First-principles data

We ran OFR2 on PbCdSn₂S₄ in Pm and found that its calculated E_g (direct) is 0.335 eV.

We ran vdW-DF2 on a tantalum atom occupying a zirconium lattice site in ordered Zr₀.₅Ti₀.₅Se₂ in P2/m (1 of 4 replaced) and found that its ΔE_sub is 1.9 eV.